First-principles data

Formula	Space group	Functional	Resistivity times mean free path along worst axis [×10⁻¹⁶ Ω m²]
HfPdGa	P-62m	r2SCAN	313
LaY2Rh2	Cmcm, #63	r2SCAN	30.9
Ta4AlC3	P63/mmc	r2SCAN	21.8
EuPb2Bi	P4/mmm, #123	r2SCAN+rVV10	16.2